DFT results

According to r²SCAN+SOC, orthorhombic CaGaIrLa (space group Amm2, #38) has a density of states within about 0.2 eV of the Fermi energy of 0.688 states/eV per atom and an average Fermi velocity of 3.266 10⁵ m/s. At the OFR2 level, hexagonal CaSnZn (space group P6$_{3}$mc, #186) shows a density of states within about 0.2 eV of the Fermi energy of 0.096 states/eV per atom. At the SCAN+rVV10 level, Si2Te (space group Cmcm) (at 2 GPa) shows a density of states within about 0.2 eV of the Fermi energy of 0.119 states/eV per atom. According to LDA (VWN), orthorhombic CoMgZr (space group Cmcm, #63) (under 9 GPa pressure) has a density of states within about 0.2 eV of the Fermi energy of 0.683 states/eV per atom.